Within HSE06 hybrid DFT, Cs2Li2ThO4 (C2/m) is found to have a mean atomic volume of 18 A^3/atom.

hexagonal germania ((0001) plane strained biaxially by +3%) was studied in HSE06 hybrid DFT, where its theoretical direct band gap equals 5.512 eV, its strain energy equals 5.322 meV atom⁻¹ and its average in-plane normal stress (+ tensile, − compressive) equals 1.995 GPa. Measurements on unstrained GeO2 (hexagonal, quartz type, P3121) find a band gap of 6.6 eV.